HSE06 at r2SCAN's lattice gives the F(C)–Sc(Si) complex in 4H-silicon carbide (4H structure, charge state -1, defect point group C1) a F–Si bond length at the defect of 1.608 angstrom.